Simulation summary

Crystal; System; Theory; Remark; ΔE_f (charge -1) [eV]
O interstitial in amorphous Ga2O3; at a site where it rests at charge 0 as a peroxide ion, with O bonded to Ga at 1.93 Å, Ga at 1.95 Å, and O bonded to Ga at 1.93 Å, Fermi level at the conduction band minimum, against ½O2; HISS; "a learned potential made the glass; not checked against measurements, and a related check on crystals missed; a single hole may be bound too weakly; one site in one model; includes a lasting rearrangement of the glass"; -0.71